r2SCAN+rVV10 run on otherwise clean AlAs(110) surface, reaction H* → H(g) (desorption of a radical) at a surface Al atom, with a bare neighbouring As atom, 1.36 nm² surface cell (remark: not checked against measurements) finished: reaction energy for desorption = 1.65 eV
r2SCAN+rVV10 run on otherwise clean (2×4)-reconstructed (001) surface of GaP with mixed dimers, reaction H* → H(g) (desorption of a radical) at a surface Ga atom, with a bare neighbouring P atom, 2.36 nm² surface cell (remark: not checked against measurements) finished: reaction energy for desorption = 1.74 eV
RPBE//r2SCAN+rVV10 run on otherwise hydrogen-terminated GaN(0001) 2×2 surface with nitrogen adatoms, reaction Cl* → Cl(g) (desorption of a radical) at a surface Ga atom, A = 1.05 nm² per surface cell (remark: not checked against measurements) finished: reaction energy for desorption = 4.38 eV
ωB97M-V//r2SCAN+rVV10 run on otherwise H-covered 4H-SiC(0001), reaction CH3* → CH3(g) (desorption of a radical) at a surface Si atom, with an H-terminated Si neighbour, 0.98 nm² supercell (remark: not checked against measurements) finished: reaction energy for desorption = 4.22 eV